Formula  Symmetry  Case  Theory  Slab thickness between the outermost non-H nuclei [Å]  d_min (non-H atoms only) [Å]
SiSn  I213  (110) surface, 10.1 Å film, hydrogen-capped  r2SCAN  9.843  2.471